Calculated properties

Crystal & Space group & Method & Formation energy [eV atom⁻¹] & measured \\
\hline
GdY7Si8O28 & P1 & DFT (r2SCAN) & -3.49 & - \\
Sc3Te4 & #217 & DFT (r2SCAN) & -1.40 & - \\
MgZn3O4 & Pmn21 & hybrid DFT (HSE06) & -1.84 & - \\
Mg2RhSi & #194 & DFT (r2SCAN) & -0.58 & - \\
Nb2WO8 & Pmmn & DFT (r2SCAN) & -2.67 & - \\
Ba2Pd3Ag14 & #166 & DFT (r2SCAN) & -0.18 & - \\
Cs3Ga2Mo3Te7 & #12 & r2SCAN+rVV10 & -0.70 & - \\
BaLa3SbTe3 & #160 & r2SCAN+rVV10 & -1.84 & - \\
Cu15O8 & #166 & DFT (r2SCAN) & -0.48 & - \\
bixbyite-type dithallium trioxide & - & DFT (r2SCAN) & -0.78 & formation enthalpy = -98 kcal/mol (298 K) \\
CsWMoO6F & #1 & r2SCAN+rVV10 & -2.42 & - \\
AgSbO3 & Pn-3 & DFT (r2SCAN) & -1.10 & - \\
CaMgAl2Si2N6 & Pc & DFT (r2SCAN) & -1.47 & - \\
6H-aluminium nitride & - & DFT (r2SCAN) & -1.61 & AlN (hexagonal, P63mc): formation enthalpy = -318 kJ/mol (298.15 K) \\
Ti3Te2O12 & #163 & DFT (r2SCAN) & -2.15 & - \\
Ca7Zn8PdO16 & #31 & r2SCANh & -2.21 & - \\